1. amorphous InGaZnO4 cooled from the melt at 270 K/ps, O atom (neighbours Zn at 2.00 Å (which has 5 O), Zn at 2.03 Å (4 O), In at 2.07 Å (4 O), In at 2.30 Å (4 O); 3.05 Å from the defect) at an O vacancy holding one H (charge 0; as H on metal; the missing O was bonded to 2 In and 1 Ga; nearest metals Ga at 1.7 Å, In at 2.3 Å, In at 3.3 Å, Ga at 3.5 Å and Zn at 3.7 Å): r²SCAN (remark: a learned potential made the glass; this form is never the stable one in HSE06) net s spin on the atom (in its PAW sphere) 0.006 electrons, net p spin on the atom (in its PAW sphere) 0.066 electrons